Calculated properties

aqueous reaction Zr(OSiH₃)₂(OH)-OSiH₃ + H₃PO₄ (Zr–O cleavage, Zr silicate cluster model), 3 additional explicit H₂O, etchant at 1 mol L⁻¹, path starting with binding of the new group at the metal center / r2SCAN-D4/SMD//B3LYP-D4 (remark: this method missed its lab check; the change with temperature is unreliable; the metal has fewer neighbors than in many solids, so may react far more easily than its film; the metal may hold too few waters; ωB97M-V's barriers on metals are below measured ones; forms with a further bridge, which can be much lower, were left out) / log10 of the Eyring rate per bond in s⁻¹ (80 °C, 1 mol/L of etchant): 4.7 / log10 of the Eyring rate per bond in s⁻¹ (160 °C, 1 mol/L of etchant): 6.3
α-quartz silicon dioxide, C–As complex (C_{O}–As_{Si}), total spin moment of 0 μB in the +1 charge state and 1 μB in the 0 charge state / r2SCAN (remark: it has rearranged away from the named sites; the same atoms are lower as another defect; this method missed its lab check) / transition level above valence band (+1/0): 2.09 eV / transition level below conduction band (+1/0): 4.52 eV
C diffusion toward the bulk at the (111) face of Ni in its ferromagnetic state, C coverage 2.1 atoms/nm², from the most stable surface site to the most stable subsurface site up to 2.15 Å deep / rev-vdW-DF2 (remark: this method missed its lab check) / overall barrier (without zero-point energy): 0.73 eV / zero-point correction to the barrier: 0 eV / rate prefactor (300 °C): 6.7e+12 s⁻¹
orthorhombic (Pca2_1) ZrO₂(001) ferroelectric capacitor with Mo(110) electrodes at zero bias, 8 cation planes thick, bcc Mo strained to fit the film, abrupt single-domain model, polarization counted from cubic fluorite, with 1/2 O removed for each outermost cation at its top interface, polarized away from the top interface / r2SCAN+rVV10 (remark: not checked against measurements) / shift of the top interface's electron barrier from the stoichiometric interface's: -0.07 eV